First-principles data

[DFT-PBEsol] Mn2CoPd (P4/mmm): lowest optical phonon frequency at Γ (imaginary shown as negative) = 137.5 1/cm
[PET-OMat-S (machine-learned potential)] Al4CoLu (Cmcm): lowest optical phonon frequency at Γ (imaginary shown as negative) = 81.02 1/cm